Compound	Space group	Case	Functional	Remark	Result
trigonal Cd<sub>2</sub>SSe	No. 156	As substituting for S (site 2 of 2), with 25% arsenic	SCAN	doubtful	total spin magnetic moment of the cell 0.323 Bohr magnetons; maximum atom-resolved spin moment 0.155 Bohr magnetons
rock-salt ZrN	Fm-3m	(001) surface, 11.4 Å film	PBEsol	-	specific surface energy 1.62 J m⁻²
orthorhombic TiPtSi(010)	No. 62	5.7 Å slab	MACE-MPA-0+D3(BJ) (machine-learned potential)	-	specific surface energy 2.88 J m⁻²
tetragonal AlCu	No. 123	-	PBEsol	-	electronic density of states near the Fermi level (within about 0.4 eV) 0.291 states/eV per atom